Simulation summary

Ca4Cl5F3 [Pm] was studied in DFT-PBEsol (remark: doubtful: the cell and its end members may not have kept one structure), where its excess enthalpy over a mechanical mixture of Pnma CaF2 and Pnma CaCl2 equals 31.22 meV/atom.
Ca2Cl3F [Pmn2_1] was studied in DFT-r2SCAN (remark: doubtful: the cell and its end members may not have kept one structure), where its excess enthalpy over a mechanical mixture of Pnma CaF2 and Pnma CaCl2 equals 19.44 meV/atom.
Within DFT-r2SCAN, Ca4ClF7 [Pm] (remark: doubtful: the cell and its end members may not have kept one structure) is found to have an excess enthalpy over a mechanical mixture of Pnma CaF2 and Pnma CaCl2 of 68.60 meV/atom.